First-principles data

Calculations on the gas-phase dissociation As(OMe)2⁻ → As(OMe) + OCH3⁻ with ωB97M-V//ωB97X-D3(BJ) (remark: not checked against measurements) yield a ΔE_diss(0 K) of 2.49 eV. Calculations on the gas-phase dissociation AlMe2(OMe)⁺ → AlMe2⁺ + OCH3 with ωB97M-V//ωB97X-D3(BJ) (remark: not checked against measurements) yield a ΔE_diss(0 K) of 1.98 eV. Calculations on the gas-phase fragmentation of the loose ion–neutral complex CHF₂CF₂CHF₂⁻ to F⁻ + CHF₂CFCHF₂ (parent molecule: 1,1,2,2,3,3-hexafluoropropane) with ωB97M-V//ωB97X-D3(BJ) (remark: not checked against measurements; the ion is at best metastable) yield a ΔE_diss(0 K) of 1.61 eV. With ωB97M-V//ωB97X-D3(BJ), we obtain for removal of one neutral hydrogen atom from IrHCl₂⁺ in vacuum to leave IrCl₂⁺ (remark: not checked against measurements) a ΔE_diss(0 K) of 2.93 eV. Calculations on elimination of neutral H₂O from gaseous SnH₂(OH₂)⁻ (a loosely bound anionic complex) to form SnH₂⁻ with ωB97M-V//ωB97X-D3(BJ) (remark: not checked against measurements) yield a ΔE_diss(0 K) of 0.41 eV. Calculations on the gas-phase dissociation NHiPr⁻ → (CH3)2CNH + H⁻ (parent molecule: isopropylaminyl radical) with ωB97M-V//ωB97X-D3(BJ) (remark: not checked against measurements) yield a ΔE_diss(0 K) of 0.89 eV. Calculations on the gas-phase dissociation SiCl3(OiPr)⁻ → SiCl3 + OiPr⁻ with ωB97M-V//ωB97X-D3(BJ) (remark: not checked against measurements) yield a ΔE_diss(0 K) of 3.74 eV. With ωB97M-V//ωB97X-D3(BJ), we obtain for the gas-phase dissociation GaH3(PMe3)⁺ (in loosely held pieces) → GaH3⁺ (as loosely held pieces) + PMe3 (remark: not checked against measurements) a ΔE_diss(0 K) of 3.66 eV. With ωB97M-V//ωB97X-D3(BJ), we obtain for the gas-phase dissociation C6F5⁻ → C6F4⁻ (SMILES Fc1c#cc(F)c(F)c1F) + F (parent molecule: pentafluorophenyl radical) (remark: not checked against measurements) a ΔE_diss(0 K) of 4.99 eV. Calculations on formation of TiF₃(PH₃)⁻ and F from the weakly bound fragment complex TiF₄(PH₃)⁻ in the gas phase with ωB97M-V//ωB97X-D3(BJ) (remark: not checked against measurements) yield a ΔE_diss(0 K) of 6.39 eV. With ωB97M-V//ωB97X-D3(BJ), we obtain for the gas-phase dissociation WO2(OH)2⁺ → WO(OH)2 + O⁺ (remark: not checked against measurements) a ΔE_diss(0 K) of 9.94 eV. Calculations on YCl₃(PH₃)⁻(g) → YCl₂(PH₃)(g) + Cl⁻(g) with ωB97M-V//ωB97X-D3(BJ) (remark: not checked against measurements) yield a ΔE_diss(0 K) of 3.06 eV. With ωB97M-V//ωB97X-D3(BJ), we obtain for the gas-phase dissociation AlHMe⁺ → AlH + CH3⁺ (remark: not checked against measurements) a ΔE_diss(0 K) of 5.13 eV. With ωB97M-V//ωB97X-D3(BJ), we obtain for PtBr(CO)⁺ formation via neutral loss of CO from PtBr(CO)₂⁺ in the gas phase (remark: not checked against measurements) a ΔE_diss(0 K) of 2.16 eV. With ωB97M-V//ωB97X-D3(BJ), we obtain for the dissociation of gaseous MgH(OH)⁻ into MgH⁻ and OH (remark: not checked against measurements) a ΔE_diss(0 K) of 3.98 eV. Calculations on the gas-phase fragmentation of the loose ion–neutral complex CH₂FCHF⁻ to F⁻ + C₂H₃F (parent molecule: 1,2-difluoroethyl radical) with ωB97M-V//ωB97X-D3(BJ) (remark: not checked against measurements) yield a ΔE_diss(0 K) of 0.74 eV. With ωB97M-V//ωB97X-D3(BJ), we obtain for removal of one neutral fluorine atom from RuOF₃⁺ in vacuum to leave RuOF₂⁺ (remark: not checked against measurements; a ground state's spin is unsure) a ΔE_diss(0 K) of 2.65 eV. With ωB97M-V//ωB97X-D3(BJ), we obtain for the gas-phase dissociation BMe3(AsH3)⁺ → BMe2(AsH3) + CH3⁺ (remark: not checked against measurements) a ΔE_diss(0 K) of 4.81 eV. With ωB97M-V//ωB97X-D3(BJ), we obtain for the gas-phase dissociation GeCl3(NHtBu)⁻ → GeCl2(NHtBu) + Cl⁻ (remark: not checked against measurements) a ΔE_diss(0 K) of 1.65 eV. Calculations on the gas-phase dissociation Ti(vinyl)Cl3⁺ (rearranged) → TiCl3⁺ + C2H3 with ωB97M-V//ωB97X-D3(BJ) (remark: not checked against measurements; unsure, as CCSD(T) disagrees) yield a ΔE_diss(0 K) of 2.80 eV. With ωB97M-V//ωB97X-D3(BJ), we obtain for the gas-phase dissociation MoF5(NHMe)⁺ → MoF4(NHMe)⁺ + F (remark: not checked against measurements; the ion is at best metastable) a ΔE_diss(0 K) of 2.64 eV. With ωB97M-V//ωB97X-D3(BJ), we obtain for the gas-phase dissociation SnH2Cl⁺ → SnH2⁺ (as loosely held pieces) + Cl (remark: not checked against measurements) a ΔE_diss(0 K) of 2.75 eV. With ωB97M-V//ωB97X-D3(BJ), we obtain for the gas-phase dissociation CHF2OCH3⁺ → CHF2 + OCH3⁺ (rearranged) (parent molecule: difluoromethyl methyl ether) (remark: not checked against measurements) a ΔE_diss(0 K) of 0.50 eV. Calculations on anion dissociation (MoOFCl⁻ → MoOF⁻ + Cl, gas phase) with ωB97M-V//ωB97X-D3(BJ) (remark: not checked against measurements) yield a ΔE_diss(0 K) of 4.95 eV.